Computed values

Formula, Symmetry, Case, Theory, Remark, Result
Ba2NSbSr, P4/mmm, on the lattice of Ba2SrNBi, HISS+SOC, -, calculated electronic band gap 0.62 eV
CdHgTe4Zn2, P-42m, -, r²SCAN, -, lowest q = 0 optical phonon frequency ν_opt (minus sign if imaginary) 28.32 cm⁻¹
Ba2CaSnTe4, P2/m, -, LDA (VWN), -, calculated electronic band gap 1.37 eV
Y4PSb3, Cmmm, -, r²SCAN, -, lowest q = 0 optical phonon frequency ν_opt (minus sign if imaginary) 74.58 cm⁻¹
CuNiP, F-43m, -, WC, -, lowest q = 0 optical phonon frequency ν_opt (minus sign if imaginary) 196.0 cm⁻¹
HfRh6Ti, P4/mmm, -, PET-OMat-S (machine-learned potential), -, volume per atom 14.8 Å³ per atom
Al2NP, P3m1, -, HSE06, -, calculated electronic band gap 0.28 eV
Hf2OSi, P63/mmc, -, SG4, -, lowest q = 0 optical phonon frequency ν_opt (minus sign if imaginary) 61.56 cm⁻¹
CaTaIr, P4/nmm, -, r²SCAN, -, ρ 9.756 g/cm³; average distance from each atom to its closest neighbor 2.783 Å; a-axis lattice constant 4.477 Å; c lattice constant 7.018 Å; mean distance d_avg of the 4 nearest atoms from the Ta site 2.559 Å
IrCoZnGa, F-43m, -, MACE-MPA-0 (machine-learned potential), -, lowest q = 0 optical phonon frequency ν_opt (minus sign if imaginary) 155.0 cm⁻¹
Fe2Co, I4/mmm, at 12 GPa, LDA, -, magnetic moment 2.25 μ_B/atom
C3Hf2Nb, C2/m, -, HISS, -, calculated electronic band gap 0.00 eV
Al3Ru2, P-3m1, -, r2SCAN+D3(BJ), -, "density of states within about 0.2 eV of the Fermi energy 0.337 states/eV per atom; directionally averaged bare plasma frequency 3.908 eV; intraband plasma frequency ωp (E ∥ ab) 4.220 eV; product of resistivity and electron mean free path, averaged over directions 19.42 10⁻¹⁶ Ω m²; in-plane ρλ product 17.23 10⁻¹⁶ Ω m²; c-axis resistivity–mean free path product 26.01 10⁻¹⁶ Ω m²"
MgPt3Se8, R-3m, -, r2SCAN+D3(BJ)-ATM, -, volume per atom 22.0 Å³ per atom
AlGeTa4, I422, -, HSEsol+SOC, -, density of states within about 0.4 eV of the Fermi energy 0.431 states/eV per atom
HfO4Pb, Pmmm, -, mBEEF, -, volume per atom 13.2 Å³ per atom
Ni3SiZn3, R-3m, -, HSE06, -, calculated electronic band gap 0.00 eV
AlCo4Nb, F-43m, -, HSE06, doubtful, polycrystalline longitudinal sound velocity 5.179 km s⁻¹; polycrystalline shear wave velocity 2.804 km s⁻¹; θD from elastic constants 392.6 K
AsAuBa2, R-3m, -, HSE06, -, calculated minimum vertical band gap 1.114 eV
AgGa2HgLa, F222, -, GGA-PBEsol, -, density of states within about 0.4 eV of the Fermi energy 0.406 states/eV per atom; ω_max(Γ) of the simulation cell 241.9 cm⁻¹
C4NbTi3, R-3m, -, optB88-vdW, -, volume per atom 10.5 Å³ per atom
InO4Zn3, I-42m, -, r²SCAN, -, volume per atom 13.0 Å³ per atom
Ti2PtPdGa2, P-6m2, -, HSE06, -, formation enthalpy -0.85 eV atom⁻¹
C3MoTiW, P-6, -, HISS, -, lowest q = 0 optical phonon frequency ν_opt (minus sign if imaginary) 152.0 cm⁻¹